Simulation summary

| formula | space group | functional | result |
|---|---|---|---|
| CaNiGe2O6 | C2/c | r²SCAN | mean atomic volume 11.7 Å^3/atom |
| BiCoGaO6 | P321 | r2SCAN+U+rVV10 | crystal density 7.68 g/cm3; energy above the convex hull of competing phases 133 meV/atom |
| VPd2Au | I4/mmm, #139 | LDA | net spin moment 0.00 μB/atom |
| CeYPaO6 | Imm2, #44 | r2SCAN, at 300 K with vibrations | r2SCAN volume at room temperature including vibrational effects 13.21 Å^3/atom |